Calculated properties

bare TiN(100) versus amorphous Si3N4 with 4.3 NH2 and 4.3 NH per nm², initial uptake of (1-ethyl-1,4-cyclohexadiene)(ethylbenzene)ruthenium after the inhibitor acetic acid (100 Pa; a full layer wherever it stays), precursor at 10 Pa by transition-state theory on optB88-vdW//r²SCAN+rVV10 (no better than guessing on published processes) (remark: r2SCAN+rVV10 missed its lab check on sticking probabilities; first steps on ideal surfaces, not a film's selectivity; one patch of a glass that a learned potential made; the slab has a lower form; this approach missed its lab check on selectivity; uptake on Si3N4 is rough; uptake on TiN(100) may be too low) -> log₁₀(r(TiN(100))/r(Si<sub>3</sub>N<sub>4</sub>)), T = 150 °C -34.2, log₁₀(r(TiN(100))/r(Si<sub>3</sub>N<sub>4</sub>)), T = 250 °C -28.1, log₁₀(r(TiN(100))/r(Si<sub>3</sub>N<sub>4</sub>)), T = 350 °C -23.9